Computed values

- Tl6SiGeF14 (No. 65): DFT-LDA (remark: doubtful: it includes the strain energy of another functional's geometry) ΔH_mix relative to Tl3GeF7 (P4/mbm) and Tl3SiF7 (P4/mbm) 0.295 meV per atom